Calculated properties

Crystal & Space group & System & Theory & Remark & Result \\
\hline
Rh (metallic rhodium) & Fm3̄m & Ti-N pair (Ti on Rh's site and interstitial N), 108-site supercell & PBEsol on rescaled r2SCAN geometries & not checked against measurements; the interaction reaches far, so further shells and periodic images may matter; only an order of magnitude, with no vibrational entropy & log10 of the equilibrium pairing constant (the pairs' concentration over the product of the lone atoms', all per host atom, in dilute solution at 100 °C) 6.3; log10 of the equilibrium pairing constant (the pairs' concentration over the product of the lone atoms', all per host atom, in dilute solution at 400 °C) 3.8 \\
α-cristobalite SiO2(101) with 2.4 OSiMe3 and 2.4 OH per nm² & - & C atom (in a molecule with no bond to the surface; bonded to 3 H and N; one of 6 alike) of intact adsorbed ZrCp(NMe2)3, coverage 0.61 per nm² & PBEsol ΔSCF on r2SCAN+rVV10 geometries & its lab check passed, but had no case like this; one of several forms of this termination & core-level C 1s binding energy (from the vacuum level of the adsorbate-free surface, calibrated to one measured line) 289.93 eV \\
bare (110)-oriented tantalum surface & - & ordered monolayer of the carboxylic acid C12H22O2 (R-COOH → RCOO* + ½ H2, R = undec-10-enyl) & rev-vdW-DF2 & not checked against measurements; a small difference, which magnifies errors; at one density or more, a carboxylate has bent over, and binds through its carbon too & reaction energy per added molecule (on going from 3.72 to 4.35 per nm², negative if favourable) -3.0 eV; reaction energy per added molecule (on going from 4.35 to 5.21 per nm², negative if favourable) -2.9 eV \\
Pt(MeCp)Me3 adsorbed on hydroxylated bixbyite In2O3(111), with 3.4 bridging OH per nm² & - & coverage 0.56 per nm², intact & r2SCAN+rVV10 & - & shortest nonbonded distance from adsorbate C to surface In 3.11 Å; largest change in Pt-C bond length on adsorption 0.031 Å; largest change in C-C bond length on adsorption 0.012 Å \\
clean Si(001)-2×1, with its top two layers of Ge & - & band of the scissor of AsH2 bonded to Ge (one mode per cell) at the reacting site after the step AsH3(g) → AsH2* + H* (at the two atoms of one dimer (bare Ge and bare Ge)), 2.4 nm² cell & r2SCAN+rVV10 & the product may have lower forms & harmonic wavenumber 970 cm-1; harmonic wavenumber with D in place of H 690 cm-1 \\
α-aluminium oxide & R3̄c & Y substituting for Al adjacent to F substituting for O (Y_Al–F_O), charge 0, spin 1/2, about C1 symmetry, nucleus: O with 4 Al at 1.85 to 1.96 Å, 3.53 Å from the atom with the most spin & DD-PBE0 on HSE06 geometries & this charge is never the stable one & isotropic ¹⁷O hyperfine coupling a -64.3 MHz; axial ¹⁷O hyperfine coupling b (A∥ = a + 2b) -4.38 MHz; quadrupole coupling eQVzz/h of ¹⁷O 1.82 MHz; net spin on the atom (in its Voronoi cell) 0.043 electrons \\
Ni3Si & Pm-3m & Br trapped at a vacancy of Ni, Br next to 11 Ni and 1 Si, one Si atom moved from its own site to a site of Ni & r2SCAN & not checked against measurements; the small cell strains the interstitial, raising its energy & binding energy of interstitial Br to the vacancy (positive if they attract, without zero-point energy) 4.55 eV; binding energy of interstitial Br to the vacancy (positive if they attract, with zero-point energy) 4.55 eV \\
V_N–2H complex near the interface of SiO₂ on the polar GaN faces & - & 1.3 Å into the GaN from interface 1, the Ga face, (0001), of GaN against SiO2 & r2SCAN & one site in one model; the defect moves or rebonds away from this site; includes a wider rearrangement of the stack; an unsure charge correction; its depth differs with its charge; not checked against measurements & binding energy (positive if bound) relative to 2 separate atoms of interstitial H 4.8 Å into the GaN (Fermi level at mid-gap of GaN) 2.33 eV \\
a-InZnO (In:Zn = 2:1) & - & O atom (neighbours Zn at 1.91 Å (which has 5 O), Zn at 1.96 Å (4 O), In at 2.12 Å (5 O); 2.52 Å from the defect) at interstitial H (charge -1; as H on metal; nearest metals Zn at 1.8 Å, In at 1.9 Å, Zn at 2.3 Å, Zn at 2.9 Å and In at 3.5 Å) & r2SCAN & such values missed their lab check; a learned potential made the glass; usually not the lowest form at this charge & quadrupole coupling C_Q of ¹⁷O 2.65 MHz; field-gradient asymmetry η 0.49 \\
hafnon (hafnium orthosilicate) & - & Ti substituting for Hf adjacent to Al substituting for Si (Ti_Hf–Al_Si), charge 0, spin 1/2, about Cs symmetry, nucleus: Ti with 8 O at 1.93 to 2.31 Å, part of the defect, 2.12 Å from the atom with the most spin & r2SCAN on HSE06 geometries & transition-metal guests' couplings missed their lab check; in a test radical the isotropic part was over 25% off the all-electron value & isotropic ⁴⁷Ti hyperfine coupling a 4.24 MHz; axial ⁴⁷Ti hyperfine coupling b (A∥ = a + 2b) -0.14 MHz \\
Ta2C & P-3m1 & interstitial F, most stable site, F next to 4 Ta, F taken from F2 gas & r2SCAN & not checked against measurements & solution energy (without zero-point energy) -0.98 eV; solution energy (with zero-point energy) -0.92 eV \\
a-InGaO (In:Ga = 1:1) & - & O atom (bonded to 2 In and 2 Ga; 3.55 Å from the defect) at an O vacancy holding two H (charge 0; as two H on metals; the missing O was bonded to 2 In and 2 Ga; nearest metals Ga at 2.2 Å, Ga at 2.2 Å, In at 2.3 Å, In at 2.8 Å and In at 3.4 Å) & r2SCAN & not checked against measurements; a learned potential made the glass; with the core hole its sign may differ & initial-state O 1s binding-energy shift (relative to its element's mean in the defect-free film) 0.53 eV; initial-state O 1s binding-energy shift (relative to the same atom without the defect) 0.08 eV \\